(Zn, Ta) co-doped anatase TiO₂ (1 Zn_Ti + 2 Ta_Ti in 16 f.u.), lowest arrangement found, stress-free, space group P-4m2 / r2SCAN+rVV10 (remark: not checked against measurements) / Zn effective coordination number: 5.4 / maximum deviation of zinc from its ideal crystallographic position: 0.00 angstrom / average Ta–ligand bond length: 1.971 angstrom / minimum Ta bond distance d_min: 1.927 angstrom / Ta effective coordination number: 5.9 / maximum deviation of tantalum from its ideal crystallographic position: 0.05 angstrom
zinc blende Zn₀.₆₇Mg₀.₃₃O doped with Al on 12.5% of cation sites, charge-compensated by cation vacancies on 6.25% of cation sites, stress-free, one quasi-random Zn23Mg16Al6O48 cell / r2SCAN+rVV10 / effective coordination number of zinc: 3.9 / mean bond distance of Zn to its bonded neighbours: 1.962 angstrom / effective coordination number of magnesium: 3.9 / mean bond distance of Mg to its bonded neighbours: 1.958 angstrom / effective coordination number of aluminum: 3.9 / mean bond distance of Al to its bonded neighbours: 1.780 angstrom